{"formula": "PtAl2", "sg": "Fm-3m", "case": "O trapped at a vacancy of Pt, O next to 3 Al", "xc": "r2SCAN+rVV10 on rescaled r2SCAN geometries", "remark": "not checked against measurements; the lowest interstitial has a host atom off its site, which may take a high barrier to reach; in the undisturbed crystal it would dissolve less, bind to vacancies more strongly and perhaps move faster", "binding energy of interstitial oxygen to the vacancy excluding ZPE (positive for attraction) [eV]": 1.75, "O–vacancy binding energy (relative to interstitial O, positive for attraction, with r2SCAN ZPE correction) [eV]": 1.76}